DFT results

Q: What does HISS give for a monoclinic Mg4Co(001) slab (space group C2/c, monoclinic) (film 3.9 angstroms in thickness)?
A: The density of states within about 0.2 eV of the Fermi level is 0.286 states/eV per atom, the spin polarisation near the Fermi level is 0.43 % and the largest spin moment on one atom is 1.886 μB.

Q: What does DFT-r2SCAN give for neutral interstitial Y (Y_i) in rhombohedral Y8CN3 (space group R-3m, rhombohedral) (48 atoms/cell)?
A: The density of states within about 0.4 eV of the Fermi level is 0.636 states/eV per atom.

Q: What does DFT-PBEsol give for an orthorhombic Sn2Se3(010) slab (space group Pnma, orthorhombic) (film 4.0 angstroms in thickness)?
A: The electron affinity is 3.96 eV.

Task: estimate the rev-vdW-DF2 result for a trigonal Li2TiN2(11-20) slab (space group P-3m1, trigonal) (film 6.1 angstroms in thickness) (remark: doubtful: it includes the strain energy of another functional's geometry).
Answer: surface energy 1.64 J/m2